DFT results

transition-state theory on rev-vdW-DF2//r2SCAN+rVV10 run on methylated amorphous SiO2 (a model of SiOCH), with 2.8 Si-CH3 and 1.4 OH per nm², reaction O-H* + SiH3Me → O-SiH2Me* + H2 (SiH3Me = methylsilane), 1.45 nm² cell, gas at 10 Pa (remark: not checked against measurements; one patch of a glass that a learned potential made; the slab may have a lower form) finished: lg(k_des/s⁻¹) for gaseous product desorption, T = 250 °C = 12.6